Within PBE0-D3(BJ)/SMD//B3LYP-D4, rupture of the Si–O linkage of Si(OSiH3)3-OH (a molecular model of SiO2) on attack by HF together with H3PO4 in water (3 additional explicit water molecules, 1 M preassociated etchant, associative pathway) (remark: this method missed its lab check) is found to have a Gibbs energy barrier at 25 °C (largest rise from the reactants or any minimum reached first) of 58.7 kJ/mol and a log10 of the Eyring rate per bond in s⁻¹ (25 °C, 1 mol/L of preassociated etchant) of 2.5.
the gas-phase DI channel e⁻ + MoF4Cl2 → 2e⁻ + MoF4Cl⁺ + Cl was studied in CCSD(T)//ωB97X-D3(BJ) (remark: not checked against measurements; some of this molecule's thresholds have a large triples correction), where its thermochemical threshold energy at 0 K equals 11.55 eV.